| Crystal | System | Method | Remark | Indium-115 quadrupolar coupling C_Q [MHz] |
|---|---|---|---|---|
| amorphous In2O3 | In atom (bonded to 5 O; to 6 O without the defect; 2.48 Å from the defect) at an O vacancy (charge 0; the missing O was bonded to 4 In; nearest metals In at 1.6 Å, In at 1.8 Å, In at 2.4 Å, In at 2.5 Å and In at 3.7 Å) | LAK on r2SCAN geometries | such values missed their lab check, which had only other elements; a learned potential made the glass | -275 |
| a-In-Zn-O (cation ratio In:Zn = 5:1) | In atom (bonded to 6 O; 2.88 Å from the defect) at interstitial H (charge -1; as a hydroxyl; nearest metals In at 2.6 Å, In at 2.7 Å, In at 2.8 Å, In at 2.9 Å and In at 2.9 Å) | HSE06 on r2SCAN geometries | such values missed their lab check, which had only other elements; a learned potential made the glass; it may ionize in a larger cell; metals trap two of the electrons, and in HSE06 such forms are almost never as stable as charge +1; includes a lasting rearrangement of the glass | 212 |